Computed values

Crystal  System  Functional  Remark  ⁶⁹Ga isotropic HFC constant [MHz]  Principal ⁶⁹Ga hyperfine coupling constant of smallest magnitude [MHz]  ⁶⁹Ga hyperfine principal value (intermediate in magnitude) [MHz]  Principal ⁶⁹Ga hyperfine coupling constant of largest magnitude [MHz]
underdense amorphous InGaZnO4 of density 4.75 g/cm³  Ga atom (neighbours O at 1.83, 1.85 and 1.89 Å; nearest metal Ga at 2.90 Å; 1.66 Å from the defect) with the most spin in its sphere at an O vacancy (charge +1; the missing O was bonded to 2 Ga and 1 Zn; nearest metals Ga at 1.7 Å, Ga at 1.9 Å, Zn at 2.3 Å, Ga at 3.6 Å and In at 3.8 Å)  LAK on r2SCAN geometries  not checked against measurements; a learned potential made the glass; the isotropic part lacks core polarization; this form is never the stable one in HSE06  1016  963  965  1121
amorphous Ga2O3  Ga atom (neighbours O at 1.86, 1.87 and 1.87 Å; H at 1.53 Å; nearest metal Ga at 2.95 Å; 1.53 Å from the defect) at an O vacancy holding one H (charge 0; as H on metal; the missing O was bonded to 3 Ga; nearest metals Ga at 1.8 Å, Ga at 2.0 Å, Ga at 2.1 Å, Ga at 3.2 Å and Ga at 3.4 Å)  HSE06 on r2SCAN geometries  not checked against measurements; a learned potential made the glass; this method's Ga and In couplings were 30 to 70% too small in two measured radicals; the isotropic part lacks core polarization; this form is never the stable one in HSE06  214  202  203  236
amorphous Ga-Zn oxide (Ga:Zn = 5:1)  Ga atom (neighbours O at 1.84, 1.85, 1.90 and 2.28 Å; nearest metal Ga at 2.96 Å; 2.5 Å from the defect) with the most spin in its sphere at an O vacancy (charge +1; the missing O was bonded to 2 Ga and 1 Zn; nearest metals Ga at 1.7 Å, Ga at 2.5 Å, Zn at 2.8 Å, Ga at 3.4 Å and Ga at 3.6 Å)  r²SCAN  not checked against measurements; a learned potential made the glass; it may ionize in a larger cell; this method's Ga and In couplings were 30 to 70% too small in two measured radicals; the isotropic part lacks core polarization; this form is never the stable one in HSE06  1623  1583  1585  1700